First-principles data

| Crystal | Symmetry | Functional | Volume [Å³/atom] |
|---|---|---|---|
| Tl2GeAs2S6 | P-3 | rev-vdW-DF2 | 24.2 |
| PbCdS$_{2}$ | R$\bar{3}$m | GGA-PBEsol | 22.5 |
| AgZnIn$_{4}$ | I422 | r²SCAN | 22.2 |
| Re$_{2}$TcSi$_{2}$ | I4/mmm | r²SCAN | 13.2 |
| ScSeI | Pmmn | r2SCAN+rVV10 | 30.8 |
| Hg$_{2}$AlPSe$_{2}$ | Cc | HSE | 25.8 |
| La2Yb2Sb3 | I213 | r²SCAN | 31.2 |
| Ge23Si4 | Fd-3m | r2SCAN+rVV10 | 22.1 |
| KHgSn | P6$_{3}$/mmc | r2SCAN+rVV10 | 33.3 |
| Rb$_{2}$GeAs$_{2}$ | Ibam | GGA-PBE | 34.9 |
| caesium platinide (Cs$_{2}$Pt) | P6$_{3}$/mmc | r²SCAN | 38.0 |
| K$_{4}$HfTe$_{3}$Cl$_{2}$ | Cmcm | r2SCAN+rVV10 | 33.2 |